Calculated properties

ωB97X-D3(BJ) gives gaseous RuCl(CO)3⁻ (singlet, anion of: tricarbonylchlororuthenium) a widest angle at ruthenium between Ru–C and Ru–Cl bonds of 169 degrees. HSE06 gives C on Si's site next to interstitial N in diamond cubic Si in Fd-3m (charge 0, spin 1/2, about C1 symmetry, nucleus: Si with 1 N at 1.73 Å, 1 C at 1.91 Å and 1 Si at 2.37 Å, with the most spin) (remark: the isotropic part lacks core polarization) a smallest-magnitude principal value of the ²⁹Si hyperfine tensor of -194 MHz, an intermediate-magnitude principal value of the ²⁹Si hyperfine tensor of -195 MHz and a largest-magnitude principal value of the ²⁹Si hyperfine tensor of -340 MHz. RPBE + Boltzmann transport gives Heusler Cu2HfAl in Fm-3m (remark: the same calculation in r2SCAN missed its lab check) a resistivity due to electron-phonon scattering at 295 K of 13.5 μΩ·cm, a resistivity due to electron-phonon scattering at 373 K of 17.3 μΩ·cm and a resistivity due to electron-phonon scattering at 673 K of 31.5 μΩ·cm. HSE06 ΔSCF on r2SCAN geometries gives the Sn-Si pair (Sn_{Zn}–Si_{Zn}) in wurtzite zinc monoxide (charge +2, atom: Sn with 4 O at 2.10 to 2.58 Å, part of the defect) (remark: such values missed their lab check, which had only other elements) a Sn 3d core-level binding energy shift relative to substitutional Sn on the Zn site in charge state +2 of -1.70 eV. r2SCAN predicts that a Ru atom occupying a Nb lattice site in niobium subnitride in P-31m (remark: not checked against measurements) has a solution energy of Ru relative to bulk Ru and bulk Nb of 2.16 eV. LAK on r2SCAN geometries predicts that a Zn atom (with a share of the trapped electrons; neighbours O at 1.96, 1.98 and 2.03 Å; nearest metal Ga at 2.52 Å; 1.53 Å from the defect) at an O vacancy (charge 0; the missing O was bonded to 1 Ga and 3 Zn; nearest metals Zn at 1.5 Å, Ga at 1.5 Å, Zn at 2.0 Å, Zn at 2.3 Å and Zn at 3.4 Å) in amorphous mixed oxide of indium, gallium and zinc in the atomic proportions 1:3:6 (remark: such values missed their lab check; a learned potential made the glass) has a ⁶⁷Zn quadrupolar coupling constant C_Q of 14.6 MHz and an asymmetry ηQ of the quadrupole coupling tensor of 0.31. transition-state theory on r2SCAN+rVV10 gives Mo(CO)6 adsorbed on a full inhibitor layer of 1,2,4-triazole (bound by triazole + OH* → C2H2N3* + H2O; 2.7 per nm²) on amorphous Al2O3 with 7.2×10¹⁴ OH/cm² (1.11 nm² cell) (remark: not checked against measurements; one patch of a glass that a learned potential made; the slab has a lower form; with estimated vibrations) an Arrhenius desorption activation energy of the intact molecule at 250 °C of 0.68 eV, a log10 of the pre-exponential factor for molecular desorption in s⁻¹ at 250 °C of 16.4, a log10 k_des (k_des in s⁻¹) for desorption of the intact molecule at 150 °C of 8.4, a log10 k_des (k_des in s⁻¹) for desorption of the intact molecule at 250 °C of 9.9 and a log10 k_des (k_des in s⁻¹) for desorption of the intact molecule at 350 °C of 10.9. ωB97M-V//ωB97X-D3(BJ) gives the gas-phase ligand-exchange reaction B(CH3)3 + AlCl3 → BCl(CH3)2 + Al(CH3)Cl2 (remark: not checked against measurements; the saddle lies below the separated products) an enthalpy of the singlet transition state relative to the separated reactants at 298 K of 19.0 kJ/mol. r2SCAN+rVV10 predicts that a free-standing (101) film of 8 cation layers cut from polar orthorhombic (Pca21) HfO2 (polar axis c, 1×2 cell, with 3 × (F⁻ added on the positive face and O replaced by F on the negative face) per 73 Å² cell) (remark: not checked against measurements) has a cation interlayer relaxation Δd_1,2 vs. bulk (counted from the P+ surface) of -8.8 %, a cation interlayer relaxation Δd_2,3 vs. bulk (counted from the P+ surface) of 2.1 %, a cation interlayer relaxation Δd_3,4 vs. bulk (counted from the P+ surface) of -3.8 %, a cation interlayer relaxation Δd_4,5 vs. bulk (counted from the P+ surface) of 1.8 %, a cation interlayer relaxation Δd_5,6 vs. bulk (counted from the P+ surface) of -1.7 % and a cation interlayer relaxation Δd_6,7 vs. bulk (counted from the P+ surface) of 1.9 %. TASK gives B2 ScAl (remark: not checked against measurements) a total Fermi surface area, summed over both spins of 14.4 Å⁻², a ⟨vF⟩ of 5.79 ×10⁵ m/s and a Fermi-level DOS per atom of 0.304 states/(eV atom). binary-encounter-Bethe (BEB) theory on Hartree-Fock orbitals with an ωB97M-V threshold predicts that gaseous SiClBr2I (name: dibromochloroiodosilane) (remark: not checked against measurements) has a Maxwellian electron-impact ionization rate coefficient at Te = 2 eV of 5.5e-16 m³/s, a Maxwellian electron-impact ionization rate coefficient at Te = 3 eV of 4.5e-15 m³/s, a Maxwellian electron-impact ionization rate coefficient at Te = 5 eV of 2.9e-14 m³/s and a Maxwellian electron-impact ionization rate coefficient at Te = 10 eV of 1.4e-13 m³/s. LAK on r2SCAN geometries gives an O atom (bonded to 1 In, 1 Ga and 2 Zn at 2.01 to 2.29 Å) in amorphous mixed oxide of indium, gallium and zinc in the atomic proportions 3:1:2 (defect-free, quenched sample 1) (remark: such values missed their lab check; a learned potential made the glass) a ¹⁷O QCC (C_Q) of 1.95 MHz. PBEsol gives molybdenum replacing tungsten at the pure edge (1/2)⟨111⟩ dislocation in wolfram in Im-3m (Burgers vector 1/2⟨111⟩, line along ⟨112⟩, glide plane (110), one defect per 7.7 Å of line) a shortest interatomic distance to Mo in the bulk crystal of 2.73 Å and a Löwdin charge of Mo in the bulk of 0.15 e. r2SCAN predicts that Ga-doped Si (Fd-3m, 3.12 at.% substitutional Ga, 1.5×10²¹ cm⁻³) (periodic array of neutral dopants, at the undoped r2SCAN lattice, no spin-orbit coupling) (remark: not checked against measurements) has a Fermi level position below the valence band maximum of the undoped host at the same hole concentration with a jellium background of 0.394 eV. rev-vdW-DF2 gives SiMe3(OEt) adsorbed on Co(0001), with a full layer of H in fcc hollows (coverage 1.19 per nm², intact) (remark: not checked against measurements) an adsorbate binding energy Eb (more negative = stronger binding) of -0.51 eV. rev-vdW-DF2 gives the reaction Ta((CH3)3CNH)N* → Ta((CH3)3CN)N* + H* on N-terminated ε-TaN(10-11) (remark: the barrier may be too low, as DFT didn't follow the whole path) a breaking N-H bond distance at the TS of 1.41 Å, a transition-state imaginary-mode wavenumber with immobile slab atoms, sign dropped of 1143 1/cm, a Q_ads^TS (Bader, net) of -0.43 e and a ZPE difference between transition state and initial state of -0.14 eV. r2SCAN + Boltzmann transport predicts that D019 MoRh3 (remark: this method missed its lab check) has an a-axis phonon-limited resistivity at 673 K of 45.4 μΩ·cm, a phonon-limited electrical resistivity along c at 673 K of 44.7 μΩ·cm and an orientationally averaged phonon-limited resistivity at 673 K of 45.1 μΩ·cm. ωB97M-V//ωB97X-D3(BJ) gives gaseous ZrCl3(OPh) (name: trichloro(phenoxo)zirconium) a cation relaxation energy (E_relaxed − E_neutral geometry) of -0.45 eV and a ΔE_relax (anion, neutral geometry → anion geometry) of -0.73 eV. ωB97M-V//ωB97X-D3(BJ) predicts that the gas-phase ion-pair formation e⁻ + SF5Cl → SF5⁺ + Cl⁻ + e⁻ (remark: not checked against measurements) has a thermochemical reaction threshold ΔE(0 K) of 8.52 eV. r2SCAN predicts that an O atom (bonded to 2 Ga and 1 Zn; 3.02 Å from the defect) at an O vacancy (charge 0; the missing O was bonded to 2 Ga and 1 Zn; nearest metals Ga at 1.6 Å, Ga at 1.7 Å, Zn at 1.8 Å, Ga at 3.7 Å and Zn at 3.9 Å) in amorphous mixed oxide of indium, gallium and zinc in the atomic proportions 1:3:2 (remark: such values missed their lab check; a learned potential made the glass) has a ¹⁷O QCC (C_Q) of 5.09 MHz and an asymmetry ηQ of the quadrupole coupling tensor of 0.50. HSE06 + transition-state theory with r2SCAN prefactors gives interstitial H in amorphous Ga-Zn oxide (Ga:Zn = 1:1) (162-atom sample no. 2) (remark: a learned potential made the glass; the activation energy is too high, to judge by measurements) a log10 D (cm²/s) at 100 °C, EF at the CBM, with trapping in charge state -1 of -16.6, a log10 D (cm²/s) at 200 °C, EF at the CBM, with trapping in charge state -1 of -13.4, a log10 D (cm²/s) at 300 °C, EF at the CBM, with trapping in charge state -1 of -11.4 and a log10 D (cm²/s) at 400 °C, EF at the CBM, with trapping in charge state -1 of -9.9. HSE06 on r2SCAN+rVV10 geometries predicts that Al0.67Sc0.33N:Be (rock salt, 18.8 cation% Be, 6.25% of N sites vacant for charge compensation) (stress-free, one quasi-random Al23Sc16Be9N45 cell) (remark: the same calculation in r2SCAN+rVV10 missed its lab check) has an energy above the wurtzite phase of 86.1 meV per formula unit. HSE06 predicts that the H-B pair (H_{i}–B_{Ge}) in zinc blende SiGe (an ordered alloy, in its lowest form at each charge) (remark: not checked against measurements) has a lowest eigenvalue of the elastic dipole tensor in charge state 0 (positive for lattice expansion) of -7.5 eV, an intermediate principal elastic dipole component, charge 0 (sign convention: positive = expansive) of -7.5 eV and a largest principal value of the elastic dipole tensor in charge state 0 (positive for lattice expansion) of -1.2 eV. ωB97X-D3(BJ) gives the exit-channel complex of the gas-phase MoOF4 + HOSiH2OSiH2OH → MoO(OSiH2OSiH2OH)F3 + HF reaction (singlet; second reactant: a molecular model of a pair of neighbouring silanols; surface modeled: silica) a relative entropy at 298 K and 1 bar (vs. separated reactants) of -183.8 J/(mol K) and a total Hirshfeld charge of the reactant 1 fragment of -0.10 e.